{"compound": "NbV2CN2", "space_group": "Amm2", "method": "PBEsol", "polycrystalline longitudinal elastic wave velocity vl [km/s]": 9.341, "polycrystalline transverse sound velocity [km/s]": 5.514, "θD from the mean sound velocity [K]": 863.3}
{"compound": "intermetallic TiRu5", "space_group": "Cmmm", "method": "r2SCAN", "mean density of states in a window of roughly ±0.2 eV centred on EF [states/eV per atom]": 0.991}
{"compound": "yttrium rhenium gallium carbide YRe2Ga2C", "space_group": "P4/mmm", "method": "MACE-MPA-0 (machine-learned potential)", "bulk modulus B0 [GPa]": 184}
{"compound": "intermetallic TiPtCu2", "space_group": "P4/mmm", "method": "HSE06", "remark": "doubtful: a missing or small moment may come from starting with too little spin, or none", "cell volume per atom [A^3/atom]": 13.9}